First-principles data

melt-quenched amorphous InGaZnO4 (quench rate 270 K/ps), O atom (bonded to 2 Ga and 1 Zn at 1.83 to 1.92 Å), quenched structure 3, no defects
functional: HSE06 on r2SCAN geometries
remark: such values missed their lab check; a learned potential made the glass
NQCC C_Q for ¹⁷O: 5.76 MHz

amorphous SiO2 with 4.1 OH per nm², (cyclopentadienyl)tris(dimethylamido)hafnium adsorbed on a full inhibitor layer of butanoic acid (bound by nPrCOOH + OH* → C4H7O2* + H2O; 3.4 per nm²), less one molecule per cell,, 1.45 nm² cell
functional: rev-vdW-DF2//r2SCAN+rVV10
remark: not checked against measurements; one patch of a glass that a learned potential made; the slab has a lower form
E_ads of the molecule (negative = bound): -1.10 eV